isolated slab with 12 metal-atom layers built from bulk ferroelectric Pca21 HfO₂ in the (001) orientation, bulk polarization along c, pristine surfaces, named by the polarization of the unrelaxed slab by r2SCAN+rVV10 (remark: this method missed its lab check; the film left that phase as it relaxed, and what it became depends on the search; the phase may yet survive in DFT; a lower form may have been missed) → percent change in the distance between cation planes 7 and 8 with respect to the bulk (counting from the positively polarized surface) 3.3 %, percent change in the distance between cation planes 8 and 9 with respect to the bulk (counting from the positively polarized surface) 3.7 %, percent change in the distance between cation planes 9 and 10 with respect to the bulk (counting from the positively polarized surface) 4.4 %, percent change in the distance between cation planes 10 and 11 with respect to the bulk (counting from the positively polarized surface) 4.2 %, percent change in the distance between cation planes 11 and 12 with respect to the bulk (counting from the positively polarized surface) 8.4 %